Computed values

[TPSS] ordered Mg0.25Zn0.75O in Pm-3m, neutral antisite Mg on the Zn sublattice, supercell size: 32 atoms, reference: pure elements (remark: doubtful: it includes the strain energy of another functional's geometry): formation energy = -2.91 eV
[MACE-MPA-0 (machine-learned potential)] CoPdTe4 in P2/m, neutral Co vacancy, 24-atom cell, from the pure elements: formation energy = 1.05 eV
[TPSS] Al3Pt2 in P-3m1, neutral Al vacancy (6-fold site), 30-atom supercell, Pt-rich conditions (remark: doubtful: it includes the strain energy of another functional's geometry): formation energy = 0.74 eV
[r2SCAN+D3(BJ)] BiSbTe3 in P1, neutral Bi vacancy (site 1 of 3), supercell size: 30 atoms, reference: pure elements (remark: doubtful: it includes the strain energy of another functional's geometry): formation energy = 1.75 eV
[DFT (PBE)] Al11NiTi4 in P4mm, neutral Ti vacancy (site 3 of 4), supercell size: 32 atoms, reference: pure elements: formation energy = 1.25 eV
[optB88-vdW] W3MoS2Se6 in P3m1, neutral S-on-Se antisite (site 3 of 6), 36-atom cell, from the pure elements (remark: doubtful: it includes the strain energy of another functional's geometry): formation energy = -0.84 eV
[PET-OMAD-S (machine-learned potential)] NbSiC2 in P6_3mc, neutral Si vacancy, supercell size: 32 atoms, reference: pure elements: formation energy = 4.64 eV
[DFT (PBEsol)] Ta3Nb3C2N4 in Cm, neutral Ta vacancy (next to 1 C and 5 N), 36-atom cell, from the pure elements: formation energy = 2.56 eV